Calculated properties

Q: What does r²SCAN + SOC give for Rh2S3 (space group Pbcn) (remark: The undoped crystal's own electrons and holes change the coefficient by 10 μV/K or more up to 10¹⁹ per cm³ at 600 K and up to 10²⁰ at 900 K, and the second set's often at heavier doping and lower temperature too. Those values hang on the gap, and on giving electrons and holes the same relaxation time. r2SCAN usually makes a gap too narrow. HSE06 gives these bands a gap of 1.15 eV)?
A: The undoped conductivity σ along lattice vector c divided by scattering time τ at room temperature is 0.00053 ×10¹⁸ per Ω m s, the undoped conductivity σ along lattice vector c divided by scattering time τ at 600 K is 0.12 ×10¹⁸ per Ω m s and the undoped conductivity σ along lattice vector c divided by scattering time τ at 900 K is 1.0 ×10¹⁸ per Ω m s.